## freestanding (011)-oriented ZrO2 thin film 8 cation layers thick, cut from the ferroelectric orthorhombic Pca2_1 phase, polar c axis, OH⁻ groups added to the positive face and H⁺ ions to the negative face, 1 of each per 38 Å² surface cell
r²SCAN+rVV10 results
remark: not checked against measurements; sensitive to the arrangement of H
vacuum-level shift on going from the negatively to the positively polarised face: 1.14 eV

## a free-standing (001) film of 6 cation layers cut from polar orthorhombic (Pca21) Hf0.5Zr0.5O2, polar axis c, Hf and Zr in alternate planes, at -3% biaxial strain, with 1 × (OH⁻ added on the positive face and H⁺ added on the negative face) per 25 Å² cell
r²SCAN on r²SCAN+rVV10 geometries results
remark: not checked against measurements; sensitive to the arrangement of H
vacuum-level shift on going from the negatively to the positively polarised face: -0.66 eV

## freestanding (001)-oriented HfO2 thin film 6 cation layers thick, cut from the ferroelectric orthorhombic Pca2_1 phase, polar c axis, 1×2 supercell, 2 OH⁻ adsorbed on the positive surface and as many H⁺ on the negative surface per 52 Å² cell
PBEsol on r²SCAN+rVV10 geometries results
remark: not checked against measurements; sensitive to the arrangement of H
vacuum-level shift on going from the negatively to the positively polarised face: 1.03 eV